Simulation summary

Formula & System & Functional & Remark & Result \\
\hline
hydroxylated monoclinic HfO$_2$($\bar{1}$11) surface with 2.3 terminal and 2.3 bridging OH groups per nm² & reaction O-H* + HfCl4 → O-HfCl3* + HCl at a full inhibitor layer of aniline (bound by aniline + OH* → C6H6N* + H2O; 4.6 per nm²), less one molecule per cell,, 1.31 nm² surface unit cell, gas-phase pressure of 10 Pa & transition-state theory on optB88-vdW//r2SCAN+rVV10 & not checked against measurements; with estimated vibrations & log10 of the net rate per site in s⁻¹ at 150 °C, ignoring competing reactions -5.6; log10 of the net rate per site in s⁻¹ at 250 °C, ignoring competing reactions -4.8; log10 of the net rate per site in s⁻¹ at 350 °C, ignoring competing reactions -4.2 \\
OH-terminated amorphous SiO$_2$ (4.1 OH nm⁻²) & reaction O-H* + Ru(EtCp)2 → O-Ru(EtCp)* + EtCpH (Ru(EtCp)2 = bis(ethylcyclopentadienyl)ruthenium) at a full inhibitor layer of phenol (bound by phenol + OH* → C6H5O* + H2O; 4.1 per nm²), less one molecule per cell,, 1.45 nm² surface unit cell & r2SCAN+rVV10 & not checked against measurements; from a constrained structure, not a true saddle; one patch of a glass that a learned potential made; the slab has a lower form & transition-state energy relative to the separated reactants 5.19 eV; E$_a$ from the adsorbed state 6.10 eV \\
bare TiN(100) & reaction SiH3(NSi2H6) → SiH2(NSi2H6)* + H* at a full inhibitor layer of aniline (bound by aniline → C6H6N* + ½ H2; 4.5 per nm²), 1.78 nm² cell & r2SCAN+rVV10 & not checked against measurements; its electronic state is in doubt & E$_a$ from the adsorbed state 1.66 eV \\
Ru(0001) with 1 ML of H in fcc hollow sites & reaction HfCp(NMe2)3 → Hf(C5H5)(NMe2)2* + NMe2* (HfCp(NMe2)3 = (cyclopentadienyl)tris(dimethylamido)hafnium), 1.01 nm² surface unit cell & r2SCAN+rVV10 & not checked against measurements & E(adsorbed products) − E(separated reactants) -0.23 eV \\
Si(100)-(2×1) surface with one OH and one H per dimer and all OH groups aligned on one side of the row & reaction O-H* + Hf(NMe2)4 → O-Hf(NMe2)3* + HNMe2 (Hf(NMe2)4 = tetrakis(dimethylamido)hafnium) at a full inhibitor layer of (dimethylamino)trimethylsilane (bound by SiMe3(NMe2) + H* → SiC3H9* + C2H7N; 3.4 per nm²), less one molecule per cell,, 1.18 nm² surface unit cell & HSE06-D3(BJ)//r2SCAN+rVV10 & not checked against measurements & E(adsorbed products) − E(separated reactants) -1.48 eV; E(separated products) − E(separated reactants) -1.58 eV \\
OH-terminated amorphous Al$_2$O$_3$ (7.2 OH nm⁻²) & reaction MoCl5 → MoCl4* + Cl* at a full inhibitor layer of 1,2-ethanedithiol (bound by ethanedithiol + OH* → C2H5S2* + H2O; 2.7 per nm²), 1.11 nm² surface unit cell, gas-phase pressure of 10 Pa & transition-state theory on rev-vdW-DF2//r2SCAN+rVV10 & not checked against measurements; from a constrained structure, not a true saddle; one patch of a glass that a learned potential made; the slab has a lower form; with estimated vibrations & log10 k$_{fwd}$ (k$_{fwd}$ in s⁻¹, adsorbed reactant) at 400 °C 2.6 \\
clean Co(0001) surface & reaction MoCl5 → MoCl4* + Cl* at a full inhibitor layer of trimethoxy(propyl)silane (bound by Si(nPr)(OMe)3 → SiC6H15O3* + ½ H2; 1.4 per nm²), less one molecule per cell,, 1.47 nm² surface unit cell, gas-phase pressure of 10 Pa & transition-state theory on r2SCAN+rVV10 & not checked against measurements; an unconfirmed saddle; with estimated vibrations & log10(ν / s⁻¹) of the reaction out of the adsorbed state at 400 °C 13.2; log10 k$_{fwd}$ (k$_{fwd}$ in s⁻¹, adsorbed reactant) at 400 °C 12.5 \\
clean W(110) surface & tetrakis(dimethylamido)hafnium adsorbed on a full inhibitor layer of 1-hexene (bound by BuCHCH2 → C6H11* + ½ H2; 3.4 per nm²), 1.48 nm² surface unit cell & optB88-vdW//r2SCAN+rVV10 & not checked against measurements & ΔE$_{ads}$ for the molecularly adsorbed state (negative = stable) -1.14 eV \\
bare Cu(111) & reaction [C3H7O]* + Hf(NMe2)4 → NMe2* + [C3H7O]Hf(NMe2)3 (Hf(NMe2)4 = tetrakis(dimethylamido)hafnium) at a full inhibitor layer of isopropanol (bound by iPrOH → C3H7O* + ½ H2; 3.4 per nm²), less one molecule per cell,, 1.48 nm² cell & optB88-vdW//r2SCAN+rVV10 & not checked against measurements; from a constrained structure, not a true saddle; the products lie above the transition state; the top may be a constrained point on the way into the layer & transition-state energy relative to the separated reactants -0.32 eV \\
amorphous MoO$_3$ with 4.1 OH/nm² (model of the native oxide on Mo) & bis(ethylcyclopentadienyl)ruthenium adsorbed on a full inhibitor layer of aniline (bound by aniline + OH* → C6H6N* + H2O; 2.7 per nm²), 1.46 nm² surface unit cell, gas-phase pressure of 10 Pa & transition-state theory on r2SCAN+rVV10 & not checked against measurements; one patch of a glass that a learned potential made; with estimated vibrations & log10(equilibrium coverage) of the molecularly adsorbed species at 250 °C, as a fraction of sites and with reactions neglected -6.2 \\
amorphous Si3N4 with 4.3 NH2 and 4.3 NH per nm², carrying the product of RuCpEt(CO)2 → RuC9H10O2* (with new covalent bonds) & reaction Ru(C5H5)Et(CO)2* + H2 → RuH(C5H5)(CO)2* + C2H6, 1.16 nm² surface unit cell & rev-vdW-DF2//r2SCAN+rVV10 & not checked against measurements; its edge-sharing tetrahedra may be unusually reactive; one patch of a glass that a learned potential made; the reference surface relaxed to a lower form; the slab has a lower form & E(adsorbed products) − E(separated reactants) 1.40 eV; E(separated products) − E(separated reactants) 1.88 eV; reaction energy from the separated reactants to the separated products, with the surface annealed -0.70 eV; E$_{des}$ of the gaseous product 0.47 eV \\
bare cubic TaN(100), distorted & inhibitor layer of bis(dimethylamino)dimethylsilane (bound by SiMe2(NMe2)2 → SiC4H12N* + C2H6N*), 1.54 nm² surface unit cell, packing density 0.6 molecules/nm² & r2SCAN+rVV10 & its electronic state is in doubt & average Si-N distance in the surface bonds 1.73 angstrom; average N-Ta distance in the surface bonds 2.40 angstrom; mean Bader charge of the largest adsorbed fragment of a molecule 0.78 e; supercell dipole moment change from the uninhibited surface, positive when the positive end points to the vacuum 0.69 e Å \\
clean Mo(110) surface & reaction MoF6 → MoF4* + F* + F* at a full inhibitor layer of 3-hexyne (bound by hexyne → C6H9* + ½ H2; 3.3 per nm²), 1.54 nm² surface unit cell, gas-phase pressure of 10 Pa & transition-state theory on rev-vdW-DF2//r2SCAN+rVV10 & not checked against measurements; from a constrained structure, not a true saddle; the adsorbed precursor is ionized, so this holds only at about one per cell; the inhibitors move aside, over an unknown barrier; the top is only an upper limit; the top may be a constrained point on the way into the layer; with estimated vibrations & log10 k$_{fwd}$ (k$_{fwd}$ in s⁻¹, adsorbed reactant) at 400 °C 1.3 \\
amorphous Ta$_2$O$_5$ with 4.7 OH per nm² after the reaction O-H* + Ru(EtCp)(dmpd) → O-Ru(EtCp)* + Hdmpd & reaction Ru(EtCp)* + H2 → RuH(EtCp)* + H* (with that H on an atom that held the fragment), 1.27 nm² surface unit cell & rev-vdW-DF2//r2SCAN+rVV10 & not checked against measurements; one patch of a glass that a learned potential made; the precursor's own reaction is doubtful; the slab has a lower form & transition-state energy relative to the separated reactants 0.81 eV; E(adsorbed products) − E(separated reactants) 0.16 eV \\